First-principles data

Formula & Symmetry & Case & Theory & Remark & Substitutional energy [eV] \\
\hline
scheelite yttrium niobate & - & indium incorporated on the yttrium sublattice, 1-in-8 replacement & HSE & - & 6.48 \\
CaGe₂O₅ & No. 2 & arsenic incorporated on the germanium sublattice (site 3 of 3), 1-in-8 replacement & mBEEF & doubtful: it includes the strain energy of another functional's geometry & 3.04 \\
Rh₇Ga & No. 225 & silicon incorporated on the gallium sublattice, 1-in-4 replacement & MACE-MPA-0 (machine-learned potential) & - & -0.21 \\
La₂Pd₃InSi₄ & No. 115 & copper incorporated on the palladium sublattice (5-fold site), 1-in-12 replacement & r²SCAN & - & 1.09 \\
211 MAX phase vanadium aluminum carbide & - & antimony incorporated on the aluminum sublattice, 1-in-8 replacement & GGA-PBEsol & - & 0.69 \\
MnGa₅ & No. 140 & indium incorporated on the gallium sublattice (9-fold site), 1-in-20 replacement & WC & doubtful: it includes the strain energy of another functional's geometry & 0.32 \\
TiCoSi & No. 157 & lutetium incorporated on the titanium sublattice, 1-in-9 replacement & PET-OMat-S (machine-learned potential) & - & 0.69 \\
In₃Ga₂P₄As & No. 8 & mercury incorporated on the gallium sublattice (site 2 of 2), 1-in-6 replacement & BEEF-vdW & doubtful: it includes the strain energy of another functional's geometry & 1.94 \\
CuPN2 & I-42d & Hf substituting for Cu, 1 in 10 & HSE & doubtful: it includes the strain energy of another functional's geometry & 3.54 \\
beta-nickel monoaluminide & - & hafnium incorporated on the nickel sublattice, 1-in-16 replacement & r2SCAN+rVV10 & - & 3.06 \\
GdCo₉Si₂ & No. 141 & palladium incorporated on the cobalt sublattice (12-fold site), 1-in-18 replacement & rMS-RPBEl & doubtful: it includes the strain energy of another functional's geometry & -0.59 \\
Fe₃Pt₄Ni & No. 51 & manganese incorporated on the iron sublattice (site 2 of 3), 1-in-12 replacement & PET-OMat-S (machine-learned potential) & - & -0.24 \\
Cd₃Hg₃S₄Se₂ & No. 156 & phosphorus incorporated on the selenium sublattice (next to 4 Cd), 1-in-6 replacement & PBEsol+D3 & doubtful: it includes the strain energy of another functional's geometry & 1.83 \\
In₂AsSb & No. 129 & silicon incorporated on the arsenic sublattice, 1-in-8 replacement & r2SCAN+D3(BJ)-ATM & doubtful & 0.97 \\
La₄Sb₃Bi & No. 139 & silicon incorporated on the antimony sublattice (site 2 of 2), 1-in-12 replacement & WC & doubtful: it includes the strain energy of another functional's geometry & 1.92 \\
Y₂IrSi₂ & No. 12 & manganese incorporated on the iridium sublattice, 1-in-6 replacement & GGA-PBEsol & - & 1.43 \\
Ga₃AlN₄ & No. 160 & sulfur incorporated on the nitrogen sublattice (site 4 of 4), 1-in-16 replacement & DFT-LDA & doubtful: it includes the strain energy of another functional's geometry & 2.98 \\
ZrTe5 & Cmcm & Pd substituting for Zr, 1 in 6 & MACE-MPA-0 (machine-learned potential) & doubtful: it includes the strain energy of another functional's geometry & 3.18 \\
Sr₂MgPoO₆ & No. 12 & tellurium incorporated on the polonium sublattice, 1-in-4 replacement & PET-MAD-S 1.6 (machine-learned potential) & - & -2.22 \\
In₅GaAs₆ & No. 156 & nitrogen incorporated on the arsenic sublattice (site 6 of 6), 1-in-18 replacement & DFT-LDA & doubtful: it includes the strain energy of another functional's geometry & 0.67 \\
6R-TaS2 & R3m & Bi substituting for S (site 4 of 4), 1 in 16 & DFT-LDA & doubtful: it includes the strain energy of another functional's geometry & 2.11 \\
Sc₄AsTe₃ & No. 65 & phosphorus incorporated on the arsenic sublattice, 1-in-4 replacement & GGA-PBEsol & - & -0.44 \\
dizirconium silicide & No. 140 & cobalt incorporated on the zirconium sublattice, 1-in-16 replacement & MACE-MPA-0 (machine-learned potential) & - & 2.12 \\
Al₄Hf₂ZrC₆ & No. 160 & tin incorporated on the aluminum sublattice (site 3 of 4), 1-in-16 replacement & vdW-DF-cx & doubtful: it includes the strain energy of another functional's geometry & 1.95 \\
Mg₃Si₂ & No. 127 & arsenic incorporated on the silicon sublattice, 1-in-16 replacement & r²SCAN & doubtful & -0.75 \\
InGa7P2As6 & Cm & Bi substituting for As (site 3 of 6), 1 in 12 & PET-OMat-S (machine-learned potential) & - & 1.12 \\
Ba₃Ag₂ & No. 148 & gold incorporated on the silver sublattice, 1-in-12 replacement & optB88-vdW & doubtful: it includes the strain energy of another functional's geometry & -0.98 \\
In6Al2P5Sb3 & Pm & Ru substituting for In (site 5 of 6), 1 in 12 & HSE & - & 1.77 \\
Fe₆BGe₂ & No. 189 & silicon incorporated on the germanium sublattice, 1-in-6 replacement & MACE-MPA-0 (machine-learned potential) & - & -0.80 \\
In₅GaP₃As₃ & No. 6 & aluminum incorporated on the indium sublattice (site 2 of 5), 1-in-10 replacement & GGA-PBEsol & - & -0.63 \\
Rh₆BSn₄ & No. 194 & gallium incorporated on the boron sublattice, 1-in-4 replacement & HSE & - & 2.00 \\
BeZnSe₂ & No. 33 & chlorine incorporated on the selenium sublattice (site 1 of 2), 1-in-16 replacement & GGA-PBEsol & - & 1.62 \\